Computed values

| Crystal | Case | Theory | Remark | Ionization energy [eV] |
|---|---|---|---|---|
| CdZnCl<sub>4</sub> | atomically thin sheet | DFT (r2SCAN) | - | 8.28 |
| GeSb2Te4 | sheet | HSE06@PBE | doubtful: the step to a band edge, which was taken from another method's bands, may not hold here | 5.06 |
| Sb2SSeI2 | sheet, +3% biaxial strain in its plane | PBE+D3 | - | 6.08 |
| SnPtS<sub>2</sub>Se<sub>2</sub> | atomically thin sheet, biaxial in-plane strain ε = -1.2% | HSEsol | doubtful | 6.46 |
| Mo<sub>3</sub>WS<sub>8</sub> | atomically thin sheet, biaxial in-plane strain ε = +1.6% | HSE06@PBE | - | 5.98 |
| boron nitride (BN) | atomically thin sheet, -2.4% uniaxial strain along the shortest lattice vector | DFT-PBE | - | 5.78 |
| NiBrI | atomically thin sheet, same cell size and shape as NiClI | WC | doubtful | 4.75 |
| Hf<sub>2</sub>TiSnS<sub>8</sub> | atomically thin sheet, biaxial in-plane strain ε = +3.2% | hybrid DFT (HSE06) | - | 7.12 |
| HfSnSeS<sub>3</sub> | atomically thin sheet | revPBE | - | 6.36 |
| GeSSe | sheet, on the lattice of SnSSe | HSE06@PBE | doubtful | 7.12 |
| Hf4SeS7 | sheet | rVV10 | - | 6.37 |
| MoSeTe | sheet | DFT-PBEsol | doubtful | 5.53 |